DFT results

Hf$_2$SiGeO$_8$ (P$\bar{1}$, no. 2) / PBE0 (remark: doubtful: it includes the strain energy of another functional's geometry) / mixing energy relative to Hf$_3$GeO$_8$ and Si$_3$GeO$_8$ in the C2/m structure: 71.96 meV per atom